DFT results

Si(111), with one H on each top Si atom, then modified (H replaced by F: 2.6 per nm²), recoil ejection of SiF from the surface, kick along the outward normal to the group SiF as a whole, which has 3 Si-Si bonds to the surface and whose Si lies 1.62 Å below the highest atom, 1.15 nm² cell at 0 K, one trajectory after a recoil of 7.678 eV
functional: r2SCAN molecular dynamics
normal kinetic energy of SiF at 10.3 fs: 6.55 eV
normal kinetic energy of SiF at 20.8 fs: 4.33 eV
normal kinetic energy of SiF at 34.3 fs: 2.28 eV
normal kinetic energy of SiF at 52.3 fs: 1.42 eV
normal kinetic energy of SiF at 74.8 fs: 0.84 eV
normal kinetic energy of SiF at 107.8 fs: 0.39 eV

α-cristobalite SiO2(101) with 4.9 F per nm², recoil ejection of SiF from the surface, kick along the outward normal to the group SiF as a whole, which has 3 Si-O bonds to the surface and whose Si lies 1.45 Å below the highest atom, 1.63 nm² cell at 0 K, one trajectory after a recoil of 24.24 eV
functional: r2SCAN molecular dynamics
normal kinetic energy of SiF at 61 fs: 3.47 eV
normal kinetic energy of SiF at 74.42 fs: 2.95 eV
normal kinetic energy of SiF at 89.19 fs: 2.65 eV